First-principles data

GGA-PBEsol gives Gd-doped orthorhombic Pbcn HfO2 with 6.25% of cation sites doped and charge-compensating O vacancies on 1.56% of O sites (film constrained in plane to the (001) net of the polar phase, biaxially strained by -3%, own lowest-energy orientation, alloy modeled by one Hf30Gd2O63 SQS) (remark: not checked against measurements) an energy relative to the polar Pca21 film of 22.8 meV per formula unit.

rev-vdW-DF2 gives the band of the Hf-N stretch of N bonded to two C and Hf (mixed with the torsion of CH3 bonded to N; one mode per cell) at the reacting site after the step N-H* + Hf(NMe2)4 → N-Hf(NMe2)3* + HNMe2 on a-Si3N4 surface (4.3 NH2 nm⁻², 4.3 NH nm⁻²) (1.2 nm² per periodic cell) (remark: such values missed their lab check in r2SCAN+rVV10; one small patch, and a learned potential made the glass; the product may have lower forms; less sure, as it couples to atoms that were held) a harmonic wavenumber of 290 cm-1.

r²SCAN on r²SCAN+rVV10 geometries gives the reaction Si-N + H2S → Si-SH + H-N of one molecule with one Si-N bond in amorphous SiOCN (hydrogen content 11 at.%, cell composition Si40O40N18C10H14) (for a representative 1.74 Å Si–N bond, attacked Si coordinated by 3 O and 1 N, leaving N by 1 H and 2 Si at 107° and 139° to the bond) (remark: barely checked against measurements; the glass is a bond-switching model; probably about 0.2 eV too low, to judge by coupled cluster on molecules; the attacked bond doesn't fully break) a transition-state energy (relative to the free gas and the empty glass) of 2.55 eV and an activation barrier (from the molecule's lowest state beside the bond) of 2.65 eV.

GGA-PBEsol gives a single In adatom at a close-packed step of Cu(100) (remark: the same calculation in r2SCAN+rVV10 missed its lab check on barriers) a hopping barrier on the upper terrace of 0.271 eV, a hopping barrier along the step's foot of 0.179 eV, a barrier for descending the step by a hop, from its upper edge of 0.445 eV, a Ehrlich-Schwoebel barrier by a hop (descent saddle less terrace saddle) of 0.223 eV, a barrier for descending the step by exchange, from its upper edge of 0.580 eV and a Ehrlich-Schwoebel barrier by exchange (descent saddle less terrace saddle) of 0.357 eV.

HSE06 ΔSCF gives a Hf atom (bonded to 8 O at 2.08 to 2.46 Å; 2.1 Å into the amorphous HfO2 from the SiO2/HfO2 interface nearest the channel's upper face) in a stack of HfO2/SiO2/Si(001) (remark: atoms' shifts narrowly missed their lab check; one small model of the interface; a final state kept from drawing electrons into an empty level; the frozen core made Hf's shifts 21% too large in test molecules) a core-level Hf 4f binding-energy shift (relative to the mean line inside the amorphous HfO2) of 0.35 eV.

r²SCAN gives Zn replacing Ti (ZnTi) in TiSi (#62) a Bader charge of Zn of 0.37 e, a magnetic moment of Zn of 0 μB, a relaxation volume of 1.9 Å³, a shortest Zn-Si distance of 2.44 Å and a shortest Zn-Ti distance of 3.01 Å.

ωB97M-V/SMD//B3LYP-D4 predicts that the first intermediate on the Si–N cleavage pathway for OH⁻ attack on the SiN_x model cluster Si(NH2)3-NH2 in water (6 further explicit waters, etchant at 1 mol/L, associative path; at this point: adduct) has a Si-N Wiberg bond order (bond to the leaving group) of 0.60, an intrinsic atomic orbital charge on the central Si of 1.69 e, an intrinsic atomic orbital charge on the leaving N of -1.00 e and a Si-O Wiberg bond order (new bond) of 0.47.

G0W0@ωB97X-D3(BJ)//ωB97X-D3(BJ) predicts that gaseous GeMe3(acac) (name: (acetylacetonato)trimethylgermane) has a binding energy of occupied level 1 (counted from the highest, with levels of like energy grouped) of 8.7 eV, a binding energy of occupied level 2 (counted from the highest, with levels of like energy grouped) of 9.3 eV, a binding energy of occupied level 3 (counted from the highest, with levels of like energy grouped) of 10.1 eV, a binding energy of occupied level 4 (counted from the highest, with levels of like energy grouped) of 10.7 eV, a binding energy of occupied level 5 (counted from the highest, with levels of like energy grouped) of 11.3 eV and a binding energy of occupied level 6 (counted from the highest, with levels of like energy grouped) of 12.3 eV.

r²SCAN on r²SCAN+rVV10 geometries gives a surface Ge atom (bonded to H and 3 Ge; 0.4 Å below the adsorbate-free surface's top heavy atom) beside the adsorbed product of the step NH3 → NH2* + H* (NH3 dissociates at a bond to H) on clean Ge(100)-p(2×2) surface with asymmetric dimers (at a coverage of 0.78/nm²) (remark: the product may have lower forms) a Bader charge of Ge (ground state) of 0.29 e and a Bader charge of Ge (with the core hole, counting its charge) of 0.00 e.

HSE06 on r²SCAN+rVV10 geometries gives Gd,Si-codoped polar orthorhombic (Pca2_1) HfO2 with Gd on 12.5% and Si on 6.25% of the cation sites and compensating vacancies on 3.12% of the O sites (0 GPa, one Hf26Gd4Si2O62 quasirandom supercell, spatially uniform +P to −P switching, tetragonal pathway) (remark: not checked against measurements; the polar phase is strongly distorted; includes an atom's hop to another site; the tetragonal structure is distorted) a switching barrier of 78.8 meV per formula unit.

PBEsol ΔSCF on r²SCAN+rVV10 geometries predicts that an F atom (bonded to Hf of the surface) of reacted ClF3 (split into ClF (on O) and 2 × F (on Hf)) on bare monoclinic HfO2(-111) (coverage 0.76 per nm²) (remark: not checked against measurements; other products may be lower) has a core-level F 1s binding-energy shift (relative to F bonded to Cl in gaseous ClF3, a mean over 3 such atoms) of -3.36 eV.

r²SCAN + T-matrix and Boltzmann transport gives Ba replacing Zn (BaZn) in ZnO (neutral, defect concentration 1 × 10²⁰ cm⁻³) (remark: this method missed its lab check; the longest shear waves are probably too slow) a mean phonon-defect scattering rate (0.5 THz) of 0.15 ns⁻¹ and a mean phonon-defect scattering rate (1 THz) of 5.7 ns⁻¹.

optB88-vdW//rev-vdW-DF2 predicts that Si2H6* dissociation to SiH3SiH2* + H* over I-precovered (5.9 nm⁻²), Si-terminated C54-TiSi2(111) (slab cell with a surface area of 1.36 nm²) (remark: the same calculation in rev-vdW-DF2 missed its lab check on clean surfaces' barriers; the surface itself rearranges; the layer rearranges into a higher form than its reference, and a lower one may exist; the layer has a lower arrangement that the search missed) has a reverse activation barrier from the separately adsorbed products of 0.81 eV.

r²SCAN predicts that a S vacancy (VS) in cubic ZnS (net magnetization 0 μB (q = +2), 1 μB (q = +1)) (remark: one charge is never the lowest (negative U); from an extrapolated curve; such barriers missed their lab check, and real ones can be far lower) has a classical capture barrier from the configuration-coordinate curves (electron capture at charge +2) of 0.03 eV.

PBEsol on HSE06 geometries predicts that a Li–Sc defect pair (LiGa–ScGa) in GaN (charge -1, spin 1/2, about C1 symmetry, nucleus: Ga with 4 N at 1.93 to 1.95 Å, 1.94 Å from the atom with the most spin, the higher in isotropic coupling's size of 2 such) (remark: the isotropic part lacks core polarization) has an isotropic ⁶⁹Ga hyperfine coupling a of -71.9 MHz and an axial ⁶⁹Ga hyperfine coupling b (A∥ = a + 2b) of -1.49 MHz.

r²SCAN on r²SCAN+rVV10 geometries gives a free-standing rutile (P42/mnm) SnO2(110) slab with 6 cation layers (1 Ti_Sn in a bare 2×1 cell of 43 Å², dopants in the innermost layers) (remark: not checked against measurements) a solution energy (taking up rutile TiO2 and giving off rutile SnO2) of 0.323 eV per Ti and a magnitude of the change on doping in the vacuum-level step of 0.11 eV.